Computed values

vanadium diselenide (VSe2) (No. 194), two-dimensional crystal, 1 layer | r2SCAN | density of states within about 0.2 eV of the Fermi level: 0.487 states/eV per atom | spin polarisation near the Fermi level: 84.26 % | largest spin moment on one atom: 1.314 μB
ScTiP (scandium titanium phosphide) (No. 129) | v2-sregTM | density of states within about 0.2 eV of the Fermi level: 0.901 states/eV per atom
Sc2HfRu3 (P4/mmm), (101) surface, 6.0 Å film | PBEsol | density of states within about 0.2 eV of the Fermi level: 0.635 states/eV per atom
MgZnIn (P-6m2), (11-20) surface, 9.3 Å film | HSE06 (remark: doubtful) | density of states within about 0.2 eV of the Fermi level: 0.411 states/eV per atom
Ni5Ge (nickel germanide) (No. 12) | r2SCAN+rVV10 | density of states within about 0.2 eV of the Fermi level: 0.925 states/eV per atom | spin polarisation near the Fermi level: -54.09 % | largest spin moment on one atom: 0.489 μB
VRu3 intermetallic, (111) thin film, about 9 Å thick, with Zn for the outermost Ru | r2SCAN | density of states within about 0.2 eV of the Fermi level: 0.615 states/eV per atom
platinum ditelluride (PtTe2) (No. 186) | rVV10 | density of states within about 0.2 eV of the Fermi level: 0.374 states/eV per atom
PdNi5 intermetallic (No. 187) | r2SCAN | density of states within about 0.2 eV of the Fermi level: 1.350 states/eV per atom | spin polarisation near the Fermi level: -76.53 % | largest spin moment on one atom: 0.857 μB
Pt2Ni2Cu5Al intermetallic (No. 5), (100) face, 6.3 Å film | HISS | density of states within about 0.2 eV of the Fermi level: 0.247 states/eV per atom
ordered TiIn0.8Al0.2 (No. 123), (101) face, 8.7 Å film | PBEsol | density of states within about 0.2 eV of the Fermi level: 1.065 states/eV per atom
Cs3PtO4 (cesium platinum oxide) (No. 139), (100) face, 13.5 Å film | r2SCAN | density of states within about 0.2 eV of the Fermi level: 1.434 states/eV per atom
CoGaGe (cobalt gallium germanide), (110) thin film, about 10 Å thick (on the ordered crystal's own axes) | HSE06 | density of states within about 0.2 eV of the Fermi level: 0.427 states/eV per atom
NbRuRhAl intermetallic, (110) thin film, about 8 Å thick, with Cu for the outermost Al | TM | density of states within about 0.2 eV of the Fermi level: 0.719 states/eV per atom
Ti4AuC2Sb (P-6m2), (11-20) surface, 4.7 Å film | r2SCAN | density of states within about 0.2 eV of the Fermi level: 0.617 states/eV per atom
Y6C2NTe3, (010) thin film, about 11 Å thick ({11-20} on the underlying hexagonal axes) | r2SCAN | density of states within about 0.2 eV of the Fermi level: 0.384 states/eV per atom
CaMg4Au2 intermetallic (No. 136), (001) face, 4.4 Å film | r2SCAN+SOC | density of states within about 0.2 eV of the Fermi level: 0.406 states/eV per atom
ordered MoP1.5As0.5 (No. 8), (010) face, 9.4 Å film | HSE06 | density of states within about 0.2 eV of the Fermi level: 0.438 states/eV per atom
LiSnS2 (R-3m), (10-10) surface, 6.5 Å film | PBEsol | density of states within about 0.2 eV of the Fermi level: 0.211 states/eV per atom
CaPdNiP2 (calcium palladium nickel phosphide), (100) thin film, about 8 Å thick, with La for the outermost Ca | vdW-DF2 | density of states within about 0.2 eV of the Fermi level: 0.377 states/eV per atom
ordered Mg0.5Zn0.5Ag (No. 225) | r2SCAN+SOC | density of states within about 0.2 eV of the Fermi level: 0.249 states/eV per atom | mean Fermi velocity: 14.02 10⁵ m/s
SrCa2Pd2 (P4/mbm), (100) surface, 7.9 Å film | PBEsol (remark: doubtful) | density of states within about 0.2 eV of the Fermi level: 0.401 states/eV per atom
La3GeN (No. 127), (100) face, 3.5 Å film | PBEsol | density of states within about 0.2 eV of the Fermi level: 1.570 states/eV per atom
URu2Si2 (I4/mmm), (100) surface, 8.2 Å film | N12 (remark: not the ground state) | density of states within about 0.2 eV of the Fermi level: 1.362 states/eV per atom | spin polarisation near the Fermi level: 48.45 % | largest spin moment on one atom: 2.084 μB
L12 Ir3Ti (No. 221), (111) face, 11.1 Å film | LDA | density of states within about 0.2 eV of the Fermi level: 1.030 states/eV per atom
MgScPt intermetallic (No. 62), (001) face, 16.5 Å film | r2SCAN | density of states within about 0.2 eV of the Fermi level: 0.591 states/eV per atom
ScZr4N5, (110) film, about 10 Å thick ({210} on the underlying cubic axes), with O for the outermost N | rev-vdW-DF2 | density of states within about 0.2 eV of the Fermi level: 0.442 states/eV per atom
YbNi2Si2 (ytterbium nickel silicide) (No. 139), (100) face, 3.9 Å film | HSE06 (remark: doubtful) | density of states within about 0.2 eV of the Fermi level: 0.619 states/eV per atom
YB6 (Pm-3m), (110) surface, 11.5 Å film | PBEsol | density of states within about 0.2 eV of the Fermi level: 0.209 states/eV per atom
YNi4GaAl2 intermetallic (No. 166), (10-10) face, 3.5 Å film | HSEsol | density of states within about 0.2 eV of the Fermi level: 0.505 states/eV per atom
RhCu3 intermetallic (No. 139), (100) face, 3.7 Å film | PBEsol | density of states within about 0.2 eV of the Fermi level: 0.862 states/eV per atom
La2Ni2In (P4/mbm) | PBEsol | density of states within about 0.2 eV of the Fermi level: 0.657 states/eV per atom
TaNi2P2 (P-3m1), (11-20) surface, 14.6 Å film | PBEsol | density of states within about 0.2 eV of the Fermi level: 0.566 states/eV per atom